DFT results

| compound | space group | system | functional | remark | electronic thermal conductivity at room temperature from the Wiedemann–Franz law (r2SCAN) [W/m-K] | phonon thermal conductivity [W/m-K] | phonon thermal conductivity of the isotopically pure crystal [W/m-K] | lattice thermal conductivity at a crystallite size of 100 nm [W/m-K] | thermal diffusivity due to phonons [mm²/s] | isochoric heat capacity Cv [MJ/(m³ K)] | anharmonic phonon linewidth as a percentage of phonon frequency (weighted by heat capacity) |
|---|---|---|---|---|---|---|---|---|---|---|---|
| Pt₂Te₃ | #166 | at 300 K | r2SCAN+rVV10 | metallic, and in good metals electrons carry most of the heat; the lattice part leaves out scattering by electrons, so may be too high | 27 | 10 | 10 | 6.5 | 6.1 | 1.67 | 0.46 |